First-principles data

K₂BiWO₄(PO₄) (Ibca, No. 73) by r2SCAN meta-GGA => energy above the ground-state hull 1 meV per atom, cohesive energy of the solid 5.19 eV per atom, volumetric mass density 4.81 g/cm3, spin-orbit-corrected formation energy per atom -2.210 eV per atom
Hf₂Ta₄C₃P₃ (C2/c, No. 15) by r2SCAN meta-GGA => average net Bader charge per Hf atom 1.85 e, average net Bader charge per Ta atom 1.68 e, average net Bader charge per C atom -2.04 e, average net Bader charge per P atom -1.43 e
Zr₉O₂N₄ (P-3c1, No. 165) by r2SCAN meta-GGA => mean imaginary part of the interband dielectric function from 800 to 2500 nm 27
Mn₂Pd₅Pt₂ (P-1, No. 2) by r2SCAN meta-GGA => Drude plasma energy ħΩ_p 3.43 eV, r.m.s. Fermi speed 2.85 ×10⁵ m/s, resistivity–mean free path product (ρλ) 14.2 ×10⁻¹⁶ Ω m², lowest Drude plasma frequency 2.98 eV, max. plasma freq. 3.89 eV, resistivity scaling figure of merit ρλ for the best axis 11.8 ×10⁻¹⁶ Ω m²
Tl2UO2S2 (C2/m) by r²SCAN with spin–orbit coupling => r²SCAN bandgap including SOC 0.73 eV
LaCu₃Mn₄O₁₂ (Im-3, No. 204) by r²SCAN+U => d ln μ/d ln V of the magnetic moment μ 0.79, bulk modulus of elasticity 211 GPa
Hf2ZrSe6 (C2/m) by r²SCAN+rVV10 => shear modulus 17.9 GPa, Young's modulus E 45.5 GPa, Poisson's ratio σ 0.27, volumetric mass density 6.54 g/cm3, bulk modulus of elasticity 26.8 GPa, A_U 10
LaAu₄GaAl₈ (I4/mmm, No. 139) by r2SCAN meta-GGA => unscreened intraband plasma energy 4.73 eV, lowest bare plasma energy over all polarisations 3.11 eV, lowest plasmon excitation energy 14.46 eV, solar absorptance of an opaque sample 39 %, visible light transmittance of a 10 nm film 35 %, width of the hyperbolic region 0.00 eV